Simulation summary

Calculations on PbSnSTe in P2_1/m, monoclinic with SOGGA11 yield an E_f of -0.41 eV atom⁻¹. With TM, we obtain for Na2CdO2 in I4/mmm an E_f of -1.16 eV atom⁻¹. Calculations on Pt3In2Te2 in R-3m, rhombohedral with r²SCAN+rVV10 (remark: doubtful: it includes the strain energy of another functional's geometry) yield an E_f of -0.33 eV atom⁻¹. With DFT-r2SCAN, we obtain for HfTaSi in Fmmm, orthorhombic an E_f of -0.70 eV atom⁻¹. With DFT-HSE06, we obtain for Mo2AuC in P6_3/mmc, hexagonal an E_f of 0.05 eV atom⁻¹. Calculations on KMoCl6 in R-3, rhombohedral with DFT (LDA) yield an E_f of -1.31 eV atom⁻¹. With PET-OMat-S (machine-learned potential), we obtain for In2AlGaP2Sb2 in Pm an E_f of -0.19 eV atom⁻¹. Calculations on Y3CuO6 in P-1, triclinic with DFT (LDA) yield an E_f of -3.15 eV atom⁻¹. With DFT-r2SCAN, we obtain for Sc2NS in R-3m, rhombohedral an E_f of -2.14 eV atom⁻¹. With AM05, we obtain for YPt2Ga3 in P6/mmm, hexagonal an E_f of -0.83 eV atom⁻¹. With DFT-PBEsol, we obtain for Y2SnS4 in C2/m an E_f of -1.62 eV atom⁻¹. With DFT (LDA), we obtain for SrCa2In2As4 in C2/m, monoclinic (remark: doubtful: it includes the strain energy of another functional's geometry) an E_f of -0.80 eV atom⁻¹. Calculations on Y2InSbTe6 in Cm, monoclinic with rVV10 yield an E_f of -0.76 eV atom⁻¹. With DFT-PBEsol, we obtain for Zn4SSe2Te in Cm, monoclinic an E_f of -0.62 eV atom⁻¹. With WC, we obtain for TaNbBi2O10 in Amm2 an E_f of -1.59 eV atom⁻¹. Calculations on ordered Sn0.125Ge0.75Si0.125 in P3m1, trigonal with rSCAN (remark: doubtful: it includes the strain energy of another functional's geometry) yield an E_f of 0.07 eV atom⁻¹. Calculations on ordered Ge0.4Si0.6 in Cm, monoclinic with vdW-DF2 yield an E_f of 0.03 eV atom⁻¹. With DFT-HSE06, we obtain for CsKSeS in P3m1 an E_f of -1.03 eV atom⁻¹. Calculations on La4Pt4SbP3 in Imm2, orthorhombic with MACE-MPA-0 (machine-learned potential) yield an E_f of -1.34 eV atom⁻¹. With DFT-PBEsol, we obtain for Mo2CuC in P6_3/mmc, hexagonal an E_f of 0.10 eV atom⁻¹. Calculations on Cd2Mg3ZnSe6 in P1, triclinic with DFT-r2SCAN yield an E_f of -1.12 eV atom⁻¹. With PET-MAD-S 1.6 (machine-learned potential), we obtain for TaNbTiSi6 in P2, monoclinic an E_f of -0.51 eV atom⁻¹. With AM05, we obtain for Na2SnZrS4 in P2/m, monoclinic an E_f of -1.14 eV atom⁻¹. Calculations on YNbO4 in P2/c, monoclinic with DFT-PBEsol yield an E_f of -3.30 eV atom⁻¹. Calculations on B2 PdAl with DFT-r2SCAN yield an E_f of -0.90 eV atom⁻¹. In experiments on PdAl (phase not stated), the formation enthalpy is -180 kJ/mol, or -0.95 eV/atom. With vdW-DF3-opt2, we obtain for In4Ga2P3As3 in P3m1, trigonal an E_f of -0.21 eV atom⁻¹. With LAK, we obtain for InAl4Sb5 in R3m (remark: doubtful: it includes the strain energy of another functional's geometry) an E_f of -0.24 eV atom⁻¹. With DFT-PBEsol, we obtain for Sr2Ni4SiGe3 in Amm2, orthorhombic an E_f of -0.57 eV atom⁻¹. With vdW-DF-cx, we obtain for In4TeSeS2 in R3m, rhombohedral (remark: doubtful: it includes the strain energy of another functional's geometry) an E_f of -0.45 eV atom⁻¹. With LAK, we obtain for fluorite-type LaH2 an E_f of -0.78 eV atom⁻¹. In experiments on it, the formation enthalpy is -49.7 kcal/mol (dissociation pressure). With DFT-HSE06, we obtain for Pt4Ag6LiAu in I4/mmm an E_f of -0.09 eV atom⁻¹. With LDA+SOC, we obtain for La2SbSe in P4/mmm an E_f of -1.63 eV atom⁻¹.